Calculated properties

Within PET-OMat-S (machine-learned potential), the (110) L21 VFe2Al surface (8.0 Å thick film) is found to have a surface energy of 2.75 J m⁻².

The (11-20) surface of Ta6C2N (P312) (8.1 Å film) was studied in DFT (r2SCAN), where its surface energy equals 3.69 J m⁻².